Simulation summary

ordered YTa0.5Nb0.5O4 (space group P2) by r2SCAN (remark: doubtful: it includes the strain energy of another functional's geometry) -> energy of mixing from YNbO4 and YTaO4 in the P2/c structure 0.308 meV/atom